Computed values

- TaRbSI4 in C2, no. 5: GGA-PBEsol crystal density 5.248 g/cc, average nearest-neighbor distance 2.736 angstrom, lattice constant a 13.93 angstrom, cell parameter along the b axis 4.798 angstrom, cell length c 7.997 angstrom, angle between the a and c axes of the conventional cell 107.4 °
- Ti4N in Pm-3m, no. 221: r²SCAN crystal density 4.745 g/cc, average nearest-neighbor distance 2.251 angstrom, lattice constant a 4.158 angstrom, average distance from the Ti site to its first coordination shell 2.653 angstrom
- TaVFe4Ga2 in I4/mmm: r²SCAN crystal density 10.22 g/cc, average nearest-neighbor distance 2.504 angstrom, lattice constant a 5.709 angstrom, cell length c 5.929 angstrom, ⟨d⟩ from the Fe site to its 14 NNs 2.670 angstrom
- ScLuSi2O7 in C2, no. 5: r²SCAN crystal density 4.894 g/cc, average nearest-neighbor distance 1.721 angstrom, lattice constant a 6.642 angstrom, cell parameter along the b axis 8.640 angstrom, cell length c 4.694 angstrom, angle between the a and c axes of the conventional cell 102.1 °